Computed values

## BaNi2PAs (space group P4mm), +1.6% uniaxial strain along [110], other dimensions held
PBE results
density of states within about 0.2 eV of the Fermi energy: 0.785 states/eV per atom
DOS spin polarization near EF: -42.44 %
maximum local spin moment: 0.200 μ_B
strain energy per atom: 1.484 meV atom⁻¹
uniaxial normal stress (compression negative): 1.607 GPa

## W3GeSi5 (space group Cm), applied [001]–[010] shear of +1.5%
optB88-vdW results
remark: doubtful
density of states within about 0.2 eV of the Fermi energy: 0.113 states/eV per atom

## AuGaSe2 (space group P4/nmm)
r2SCAN+rVV10 results
density of states within about 0.2 eV of the Fermi energy: 0.247 states/eV per atom

## Cr2CoPd (space group P4/mmm)
LDA results
remark: doubtful
density of states within about 0.2 eV of the Fermi energy: 1.235 states/eV per atom
average Fermi velocity: 2.322 10⁵ m/s

## Fe4PtNi3 (space group C2/m)
PBE results
density of states within about 0.2 eV of the Fermi energy: 0.640 states/eV per atom
DOS spin polarization near EF: -47.55 %
maximum local spin moment: 2.732 μ_B

## Co3PdSi4 (space group R3), (10-10)-plane biaxial strain: -2%
PBEsol results
density of states within about 0.2 eV of the Fermi energy: 0.409 states/eV per atom
strain energy per atom: 11.08 meV atom⁻¹
mean in-plane stress (negative in compression): -7.892 GPa

## WNb2 (space group P-3m1), (0001)-plane biaxial strain: -0.5%
PBE results
density of states within about 0.2 eV of the Fermi energy: 0.939 states/eV per atom
strain energy per atom: 0.220 meV atom⁻¹
mean in-plane stress (negative in compression): -0.844 GPa

## Pb2SbTaO6 (space group P4/mmm), under 8 GPa pressure
LAK results
density of states within about 0.2 eV of the Fermi energy: 0.211 states/eV per atom

## SrZn2Ge2 (space group I4/mmm), -1% [100] uniaxial strain
PBEsol results
density of states within about 0.2 eV of the Fermi energy: 0.240 states/eV per atom
strain energy per atom: 0.545 meV atom⁻¹
uniaxial normal stress (compression negative): -0.911 GPa

## Mn2Ni4ZnGe (space group C2/m)
PBEsol results
density of states within about 0.2 eV of the Fermi energy: 0.484 states/eV per atom
DOS spin polarization near EF: 1.38 %
maximum local spin moment: 3.210 μ_B

## Zr2CN (space group P4/mmm)
r2SCAN results
density of states within about 0.2 eV of the Fermi energy: 0.238 states/eV per atom
average Fermi velocity: 8.517 10⁵ m/s

## TaMoSSe3 (space group P3m1), (0001)-plane biaxial strain: -1%
PBE+D3(BJ) results
density of states within about 0.2 eV of the Fermi energy: 0.445 states/eV per atom
strain energy per atom: 3.120 meV atom⁻¹
mean in-plane stress (negative in compression): -2.337 GPa

## A15 V3Ge (space group Pm-3n)
MS2 results
density of states within about 0.2 eV of the Fermi energy: 1.444 states/eV per atom

## Ti3AlO6 (space group R3)
rSCAN results
density of states within about 0.2 eV of the Fermi energy: 0.564 states/eV per atom

## VOTe (space group Pmn21)
PBEsol results
density of states within about 0.2 eV of the Fermi energy: 0.625 states/eV per atom
DOS spin polarization near EF: 44.31 %
maximum local spin moment: 1.671 μ_B

## W (space group Fm-3m)
LDA (VWN) results
density of states within about 0.2 eV of the Fermi energy: 1.308 states/eV per atom
average Fermi velocity: 4.837 10⁵ m/s